* h-W₂N₃, arsenic-for-nitrogen substitution (As_N) (3-fold site), 1 out of 24: DFT-HSE06 DOS within ~0.4 eV of EF 0.218 states/eV per atom
* trigonal WTiMo₂S₈ [P3m1], niobium-for-molybdenum substitution (Nb_Mo) (site 1 of 2), 1 out of 6: DFT-PBEsol DOS within ~0.4 eV of EF 0.212 states/eV per atom
* Zr5C2N3 [I4/mmm], neutral N vacancy (site 2 of 2), 50-atom cell: DFT-r2SCAN DOS within ~0.4 eV of EF 0.274 states/eV per atom
* Y2ZrAs3 [I4/mmm], (110) surface, 11.2 Å film: r2SCAN+SOC DOS within ~0.2 eV of EF 0.278 states/eV per atom
* HfMoZr2Se8 [C2/m]: DFT-HSE06 theoretical band-gap energy 0.00 eV
* tetragonal CaIn₂Ir₄Sn₄ [I4̄2m], (001) facet, 4.8 Å thick film: DFT-HSE06 theoretical band-gap energy 0.00 eV
* orthorhombic Si₃Ge₂C [Cmc2₁]: DFT-r2SCAN isotropic shear modulus μ (Hill approximation) 88.73 GPa, Hill-averaged Young's modulus 212.4 GPa, mixing energy relative to SiC and SiGe in the P63mc structure 175.1 meV per atom, ν (Hill average) 0.197, Vickers hardness HV from an empirical formula 13.40 GPa, polycrystalline longitudinal sound velocity 7.677 km/s
* monoclinic Bi₃SbSe₃Te₃ [Cm], lead-for-bismuth substitution (Pb_Bi) (site 2 of 3), 1 out of 9: r2SCAN+D3(BJ) (remark: doubtful: the moment doesn't fit the electron count, so bands are partly filled on this k-mesh) total magnetization of the cell 0.556 μB, maximum atom-resolved spin moment 0.075 μB
* tetragonal Sc₁₀Ge₄N₃ [I4/mmm], neutral vacant nitrogen site (Va_N) (site 2 of 2), supercell size: 34 atoms: DFT-r2SCAN mean outward relaxation of the nearest neighbours around the defect 0.038 Å, maximum host-atom displacement Δr_max 0.167 Å
* tetragonal Hf₂NbAl [P4/mmm], neutral niobium-on-aluminum antisite (Nb_Al), 32-atom supercell, elemental reference states: optPBE-vdW (remark: doubtful: it includes the strain energy of another functional's geometry) defect formation energy 1.55 eV
* orthorhombic Pd₄Au [Immm], (001) facet, 6.9 Å thick film: DFT-r2SCAN workfunction 4.83 eV
* PdIn2 [Fm-3m], (111) surface, 7.3 Å film: TM (remark: doubtful) workfunction 4.14 eV
* monoclinic Ta₂Ru₃Rh₃ [Pm]: MACE-MPA-0 (machine-learned potential) isotropic shear modulus μ (Hill approximation) 122.3 GPa, Hill-averaged Young's modulus 323.2 GPa, frequency of the highest optical mode at Γ in the computed cell 231.7 cm⁻¹, mixing energy relative to TaRh₃ and TaRu₃ in the P63/mmc structure -6.517 meV per atom, ν (Hill average) 0.321, polycrystalline longitudinal sound velocity 5.836 km/s
* CaLa2Ni4Ga2 [C2/m]: PET-OMat-S (machine-learned potential) isotropic shear modulus μ (Hill approximation) 23.22 GPa, Hill-averaged Young's modulus 63.13 GPa, ν (Hill average) 0.359, polycrystalline longitudinal sound velocity 4.021 km/s, isotropic aggregate VS 1.884 km/s, Debye temperature derived from elastic moduli 234.5 K
* tetragonal Cu₃AuIn₈ [P422]: PET-MAD-S 1.6 (machine-learned potential) isotropic shear modulus μ (Hill approximation) 16.61 GPa, Hill-averaged Young's modulus 45.88 GPa, frequency of the highest optical mode at Γ in the computed cell 174.7 cm⁻¹, mixing energy relative to AuIn₂ and CuIn₂ in the I4/mcm structure -3.937 meV per atom, ν (Hill average) 0.381, polycrystalline longitudinal sound velocity 3.098 km/s
* orthorhombic HfSb₂ [Pnnm], (010) facet, 3.7 Å thick film: MACE-MPA-0 (machine-learned potential) surface energy σ 0.70 J m⁻²
* tetragonal TiPtAu [I4mm]: DFT (LDA) DOS within ~0.2 eV of EF 0.486 states/eV per atom, mean Fermi speed 3.918 10⁵ m/s
* tetragonal ScTiCu₄GaAl [P4/mmm]: DFT-HSE06 DOS within ~0.4 eV of EF 0.229 states/eV per atom
* tetragonal ordered CsCaP₀.₅As₀.₅ [P4mm], neutral vacant cesium site (Va_Cs) (next to 4 As, 4 Ca, 4 Cs and 2 P), supercell size: 48 atoms: DFT-HSE06 theoretical largest energy gap near the Fermi level 2.302 eV, theoretical energy gap between occupied and unoccupied states 0.000 eV
* Ca6GaAl [I4/mmm], (100) surface, 13.1 Å film: DFT-r2SCAN average nearest-neighbor distance 3.321 Å, film thickness t from the outermost nuclear positions 10.77 Å, shortest interatomic distance d_min 3.111 Å
* Ta3Nb5P8 [P1], Ge substituting for P (site 1 of 5), 1 in 16: DFT-r2SCAN cell parameter a 4.731 Å, b-axis lattice constant 6.187 Å, c-axis length 9.460 Å, mean distance between the dopant and its 6 nearest neighbours 2.594 Å, change in average atomic volume 0.705 %
* CoAu₅, (101) surface slab, ~11 Å thick ({331} of the parent cubic lattice): DFT-HSE06 theoretical band-gap energy 0.00 eV
* VIr2Al8 [Immm], (001) surface, 5.5 Å film: TM (remark: doubtful: it includes the strain energy of another functional's geometry) surface energy σ 2.41 J m⁻²
* tetragonal BaAuIn₂Ge [I4mm]: DFT-r2SCAN DOS within ~0.4 eV of EF 0.321 states/eV per atom